Computed values

| crystal | space group | system | theory | remark | result |
|---|---|---|---|---|---|
| Ir7NiSn4 | C2/m | - | HSEsol | - | density of states within about 0.4 eV of the Fermi level 0.421 states/eV per atom |
| Ba2Zn4Ga3Ge | C222 | neutral Ge-on-Ga antisite (5-fold site), 30-atom cell | r2SCAN | - | density of states within about 0.4 eV of the Fermi level 0.386 states/eV per atom |
| Mg4In2N | I41/amd | - | HSE06 | - | density of states within about 0.4 eV of the Fermi level 0.130 states/eV per atom |
| CuGe₂IrLa | I-4m2, No. 119 | - | PBEsol | - | density of states within about 0.4 eV of the Fermi level 0.640 states/eV per atom |
| AgCCa₂Ir | P4/mmm, No. 123 | Pt_Ag, 1 in 6 | r2SCAN+SOC | - | density of states within about 0.4 eV of the Fermi level 0.349 states/eV per atom |
| Ba2Au6Ge3 | P-62m | - | r2SCAN+SOC | - | density of states within about 0.4 eV of the Fermi level 0.386 states/eV per atom |
| Li2Mn2TiSe6 | P-31m | - | r2SCAN | - | density of states within about 0.4 eV of the Fermi level 0.363 states/eV per atom; spin polarisation near the Fermi level 93.77 %; largest spin moment on one atom 3.941 μB |
| AuBi₂Zr₆ | P31m, No. 157 | Hᵢ (q = 0), 27-atom cell | HSE06 | - | density of states within about 0.4 eV of the Fermi level 0.490 states/eV per atom |
| CCoCr₂ | Pnma, No. 62 | - | mBEEF | - | density of states within about 0.4 eV of the Fermi level 0.900 states/eV per atom |
| AgZn₂Zr₃ | P4/mmm, No. 123 | Nb_Zr (13-fold site), 1 in 12 | WC | - | density of states within about 0.4 eV of the Fermi level 0.890 states/eV per atom |
| CaPt₈Y₃ | P3m1, No. 156 | - | r2SCAN | - | density of states within about 0.4 eV of the Fermi level 0.583 states/eV per atom |
| Y3Ru2Al9 | Immm | neutral Al-on-Y antisite (17-fold site), 28-atom cell | PBEsol | doubtful: the average over energy may be far from the value at the Fermi level itself, and can even change the other way | density of states within about 0.4 eV of the Fermi level 0.395 states/eV per atom |
| Au₃BiMg₄ | R-3m, No. 166 | Bᵢ (q = 0), 32-atom cell | HSEsol | - | density of states within about 0.4 eV of the Fermi level 0.241 states/eV per atom |
| BPPt₆Sr₂ | R-3m, No. 166 | Pᵢ (q = 0), 30-atom cell | LDA | - | density of states within about 0.4 eV of the Fermi level 0.384 states/eV per atom |
| YZnIn6 | P4/mmm | Pb substituting for In (site 1 of 2), 1 in 24 | r2SCAN+SOC | - | density of states within about 0.4 eV of the Fermi level 0.458 states/eV per atom |
| Ag3Cu2InSn2 | Pm | - | optB88-vdW | - | density of states within about 0.4 eV of the Fermi level 0.322 states/eV per atom |
| CoGaRhZn | F-43m, No. 216 | - | AM05 | - | density of states within about 0.4 eV of the Fermi level 0.639 states/eV per atom |
| Fe₂MnSi | Fm-3m, No. 225 | Pb_Mn, 1 in 8 | PBEsol | - | density of states within about 0.4 eV of the Fermi level 0.756 states/eV per atom; spin polarisation near the Fermi level 76.13 %; net spin moment of the cell 21 μB; largest spin moment on one atom 2.552 μB |
| Ca4AlSn3 | C2/c | Zr substituting for Ca, 1 in 16 | r2SCAN+D3(BJ)-ATM | - | density of states within about 0.4 eV of the Fermi level 0.300 states/eV per atom |
| Br₅ClCsIrRb | Imm2, No. 44 | - | LDA | - | density of states within about 0.4 eV of the Fermi level 0.871 states/eV per atom |
| Mo6BiSe8 | R-3 | P substituting for Se (4-fold site), 1 in 16 | r2SCAN | doubtful: the cells may differ in a second way, such as a distortion that only some of them made, so their differences needn't come from the stated change | density of states within about 0.4 eV of the Fermi level 0.415 states/eV per atom |
| Al₆OsReU₄ | P-3m1, No. 164 | - | r2SCAN | - | density of states within about 0.4 eV of the Fermi level 0.910 states/eV per atom; spin polarisation near the Fermi level 51.12 %; largest spin moment on one atom 2.387 μB |
| Au₆CuSn₁₂ | R-3, No. 148 | - | r2SCAN+rVV10 | doubtful | density of states within about 0.4 eV of the Fermi level 0.365 states/eV per atom |
| Hf4TaSe10 | C2/m | - | HISS | - | density of states within about 0.4 eV of the Fermi level 0.204 states/eV per atom |
| cubic dititanium carbide | - | S_C, 6.25% S | r2SCAN | - | density of states within about 0.4 eV of the Fermi level 0.559 states/eV per atom |
| AlNY₃ | Pm-3m, No. 221 | Ge_Al, 1 in 7 | PBEsol | - | density of states within about 0.4 eV of the Fermi level 0.396 states/eV per atom |
| Sc2As | P-62m | neutral As vacancy (site 1 of 2), 27-atom cell | PBEsol | - | density of states within about 0.4 eV of the Fermi level 1.235 states/eV per atom |
| Ag₅In₂Sn | Pmmm, No. 47 | v_Ag (q = 0) (site 3 of 4), 32-atom cell | PBEsol | doubtful: the k-mesh, or the interpolation on it, may be too coarse | density of states within about 0.4 eV of the Fermi level 0.327 states/eV per atom |
| Rh₂Sn | Pnma, No. 62 | - | optB86b-vdW | - | density of states within about 0.4 eV of the Fermi level 0.741 states/eV per atom |
| In6AlP3As4 | Cm | neutral In vacancy (site 4 of 6), 42-atom cell | PBEsol | - | density of states within about 0.4 eV of the Fermi level 0.482 states/eV per atom |
| AgCuSb | P4/nmm, No. 129 | As_Sb, 1 in 8 | LDA | - | density of states within about 0.4 eV of the Fermi level 0.318 states/eV per atom |
| cubic Laves phase Ni₂Sc | - | - | LAK | - | density of states within about 0.4 eV of the Fermi level 0.765 states/eV per atom |